wurtzite aluminum nitride, defect pair of a zirconium dopant on an aluminum site and a scandium dopant on an aluminum site (Zr_{Al}–Sc_{Al}), charge -1, spin 1, about Cs symmetry, nucleus: N with 2 Al at 1.80 Å, 1 Zr at 2.09 Å and 1 Sc at 2.12 Å, 2.09 Å from the atom with the most spin / PBEsol on HSE06 geometries / isotropic ¹⁴N hyperfine coupling a: -2.31 MHz / axial ¹⁴N hyperfine coupling b (A∥ = a + 2b): -0.64 MHz / net spin on the atom (in its Voronoi cell): 0.089 electrons